First-principles data

crystal & space group & system & theory & calculated largest Eg near the Fermi energy [eV] & calculated occupied-unoccupied gap [eV] \\
\hline
AgMgKS2 & No. 13 & neutral Xe at an interstitial site, 40-atom host supercell & r2SCAN+D3(BJ) & 2.742 & 2.742 \\